{"compound": "chromium diphosphide (CrP₂)", "space_group": "P6̄m2, #187", "method": "DFT-PBEsol", "atomic volume [Å^3/atom]": 14}